Computed values

Calculations on the AlGaInSb3 (100) surface in #44 (11.1 Å film) with PBEsol yield a surface energy γ of 0.52 J/m2.